Computed values

| compound | symmetry | system | method | remark | result |
|---|---|---|---|---|---|
| the reaction Ti(C6H6)2* → Ti(cyclo[CCHCHCHCHCH])(C6H6)* + H* on Si-terminated C54-TiSi2(111) precovered with 15.4 Si per nm² | - | 1.82 nm² cell | rev-vdW-DF2 | this method puts whole depositions too far uphill; the surface itself rearranges; the layer rearranges into a lower form than its reference; the layer is metastable | reaction energy (each species adsorbed separately) -1.17 eV |
| indium gallium zinc oxide (InGaZnO4) | P2/m | defect pair of a H interstitial and Zn on the Ga site, with its cations ordered, net spin 1 μB at charge +1 and 0 μB at charge 0 | DD-r2SCAN + one-dimensional multiphonon theory with HSE06 coupling | from an extrapolated curve; near or past the s-wave limit, so it only shows fast capture; such values missed their lab check badly, and real capture can be far faster | direct multiphonon capture cross-section at 300 K (hole capture at charge 0) 7.8e-14 cm² |
| amorphous In-Ga-Zn oxide (In:Ga:Zn = 4:1:1) | - | O atom (bonded to 4 In; 3.56 Å from the defect) at an O vacancy (charge +2; the missing O was bonded to 3 In and 1 Zn; nearest metals In at 2.3 Å, In at 2.4 Å, In at 2.4 Å, Zn at 2.7 Å and Ga at 3.6 Å) | HSE06 on r2SCAN geometries | such values missed their lab check; a learned potential made the glass; includes a lasting rearrangement of the glass | quadrupole coupling C_Q of ¹⁷O -0.87 MHz |
| amorphous SiCN:H with a hydrogen content of 39 at.% (simulation cell Si36N22C28H54) | - | reaction Si-H + H2 → Si-H + H2 of one molecule with one Si-H bond, at one 1.49 Å bond picked for a low transition state, with the attacked Si bonded to 1 H, 2 N and 1 C, and the leaving H to 1 Si | PBE0-D3(BJ) on r2SCAN+rVV10 geometries | barely checked against measurements; the glass is a bond-switching model; other bonds change too; probably about 0.2 eV too low, to judge by coupled cluster on molecules | transition-state energy (relative to the free gas and the empty glass) 2.37 eV; activation barrier (from the molecule's lowest state beside the bond) 2.51 eV |
| Ru(0001)-(2×2)-O surface (0.25 ML, hcp sites) | - | reaction MoO2Cl2 → MoO2Cl* + Cl* (dissociative adsorption), 1.01 nm² cell | transition-state theory on RPBE//r2SCAN+rVV10 | r2SCAN+rVV10 missed its lab check on barriers; a barrierless path may exist; the path was followed in a higher electronic state | log10 of the rate constant of crossing the barrier in s⁻¹ (from the adsorbed state, 100 °C) 9.5 |
| Sc-substituted wurtzite GaN (8.33% cation-site substitution) | - | (0001) film at +1% biaxial strain, one quasi-random Ga44Sc4N48 cell, uniform polarization reversal through the layered hexagonal structure | HSE06 on r2SCAN+rVV10 geometries | not checked against measurements | switching barrier 466.8 meV per formula unit |
| the aqueous cleavage of the Ge-Si bond of Ge(OSiH3)2(SiH3)-SiH3 (a cluster model of SiGe under its native oxide) by OH⁻ | - | 3 further explicit waters, etchant at 1 mol/L, an alternative to the lowest path found, associative path | ωB97M-V/SMD//B3LYP-D4 | this method missed its lab check; ωB97M-V's barriers for Ge and SiGe are far above those from measured etch rates | Gibbs energy barrier at 25 °C (largest rise from the reactants or any minimum reached first) 74.6 kJ/mol |
| reactant complex of the gas-phase ligand exchange Pt(MeCp)(CH3)3 + AlH3 → PtH(MeCp)(CH3)2 + AlH2(CH3) | - | singlet | ωB97X-D3(BJ) | - | entropy at 298 K and 1 bar relative to the separated reactants -171.9 J/(mol K); Pt-Al distance (additional bond between the two reactants) 2.85 Å; Pt-Al Mayer bond order (additional bond between the two reactants) 0.23; C-Al distance (shorter additional bond between the two reactants) 2.10 Å; C-Al Mayer bond order (shorter additional bond between the two reactants) 0.57; C-Al distance (longer additional bond between the two reactants) 2.71 Å |
| CHCHCHCHC* → CHCHCH* + CHC* on Si-terminated PtSi(011) (b < a < c) | - | - | RPBE//rev-vdW-DF2 | not checked against measurements; the surface itself rearranges | reaction energy (each species adsorbed separately) 0.48 eV |
| amorphous In-Zn oxide (In:Zn = 5:1) | - | In atom (bonded to 5 O; to 4 O without the defect; 3.18 Å from the defect) at interstitial H (charge -1; as H on metal; nearest metals In at 1.9 Å, In at 2.3 Å, Zn at 2.6 Å, Zn at 2.9 Å and In at 3.2 Å) | r2SCAN | not checked against measurements; a learned potential made the glass; usually not the lowest form at this charge; without the cell's charged background, about 0.2 eV higher per unit of positive charge; with the core hole its sign may differ | initial-state In 1s binding-energy shift (relative to its element's mean in the defect-free film) -0.03 eV; initial-state In 1s binding-energy shift (relative to the same atom without the defect) 0.07 eV |
| near-interface Ga dangling bond backed by three N, Al2O3 on Al0.25Ga0.75N(0001) | - | 0.9 Å into the Al0.25Ga0.75N from interface 1, the Ga face, (0001), of Al0.25Ga0.75N against Al2O3, total charge 0, reaction: Ga-H + H2O → Ga-OH + H2 | r2SCAN+rVV10 | one path at one site in one model; not checked against measurements | forward barrier 0.77 eV |
| amorphous In-Ga oxide (In:Ga = 1:2) | - | O atom (bonded to 1 In and 2 Ga; 3.32 Å from the defect) at an O vacancy (charge +2; the missing O was bonded to 4 In; nearest metals In at 2.0 Å, In at 2.2 Å, In at 2.5 Å, Ga at 3.2 Å and In at 3.5 Å) | r2SCAN | such values missed their lab check; a learned potential made the glass; includes a lasting rearrangement of the glass; the sign means little, as η is near 1 | quadrupole coupling C_Q of ¹⁷O 4.29 MHz; field-gradient asymmetry η 0.94 |
| gas-phase DEA channel CF3SF5 + e⁻ → SF5⁻ + CF3 | - | parent molecule: trifluoromethylsulfur pentafluoride | r2SCAN-D4//ωB97X-D3(BJ) | not checked against measurements | thermochemical threshold energy at 0 K -1.41 eV |
| the aqueous cleavage of the Ge-Si bond of Ge(SiH3)(OH)2-SiH3 (a cluster model of SiGe) by F⁻ | - | no further explicit waters, etchant at 1 mol/L, associative path | PBE0-D3(BJ)/SMD//B3LYP-D4 | this method missed its lab check; with so few waters the separated reactants lie too high, so the etchant seems too reactive; ωB97M-V's barriers for Ge and SiGe are far above those from measured etch rates | Gibbs energy barrier at 25 °C (largest rise from the reactants or any minimum reached first) 73.7 kJ/mol; log10 of the Eyring rate per bond in s⁻¹ (25 °C, 1 mol/L of etchant) -0.1 |
| indium gallium oxide (amorphous, 3 In per 1 Ga) | - | O atom (bonded to 3 In and 1 Ga; 3.48 Å from the defect) at an O vacancy holding two H (charge +2; as one H on metal and a hydroxyl; the missing O was bonded to 1 In and 2 Ga; nearest metals Ga at 1.7 Å, Ga at 2.2 Å, In at 2.4 Å, In at 3.2 Å and Ga at 3.4 Å) | r2SCAN | such values missed their lab check; a learned potential made the glass; includes a lasting rearrangement of the glass | quadrupole coupling C_Q of ¹⁷O 1.99 MHz; field-gradient asymmetry η 0.48 |
| hafnium zirconate (HfZrO4) | Pc | Zr vacancy, net spin 1 μB at charge -3 and 0 μB at charge -4, in a metastable form at charge -4 | DD-r2SCAN | one charge is never the lowest (negative U); such barriers missed their lab check, and real ones can be far lower | classical capture barrier from the configuration-coordinate curves (electron capture at charge -3) 0.94 eV; Marcus capture barrier (electron capture at charge -3) 0.91 eV |